Calculated properties

O-vacancy defect near the interface between GeO2 and Ge(001) (2.5 Å into the amorphous GeO2 from interface 2, at a site bonded to 2 Ge) was studied in DFT-r2SCAN (remark: one site in one model; one charge is only metastable; the same calculation in HSE06 missed its lab check), where its 0/-1 trap level above the germanium valence band edge equals 0.85 eV.
a Ge dangling bond (backed by two Ge and one O) with P in place of the Ge near the interface of Al2O3 on Ge(001) (0.8 Å into the Ge from interface 1, the upper (001) face of Ge against Al2O3) was studied in HISS (remark: one site in one model; one charge is only metastable; the same calculation in HSE06 missed its lab check), where its 0/-1 trap level above the germanium valence band edge equals 1.29 eV and its 0/-2 trap level above the germanium valence band edge equals 0.99 eV.